Calculated properties

According to PBEsol, interstitial H in Al (space group Fm-3m) (in the lowest form on its migration path) (remark: a rival form or path lies close; this method missed its lab check) has an elastic dipole P, with Pij = P δij (positive for expansion of the host) of 2.2 eV.